Compound, Case, Functional, Mean distance between bonded barium and nitrogen atoms [Å], Mean distance between bonded barium and carbon atoms [Å], Average Ba-Ba separation across bridges [Å], Intermolecular d_min(H···H) [Å], Shortest intermolecular d(N···H) [Å], Shortest intermolecular d(C···H) [Å]
solid Ba2(C9H19N4)4 (C9H19N4 has SMILES CC(=CC(C)=NN(C)C)[N-]N(C)C), "molecular crystal, space group P-1, 1 formula unit per primitive cell", rev-vdW-DF2, 2.896, 3.137, 4.141, 2.10, 2.61, 2.76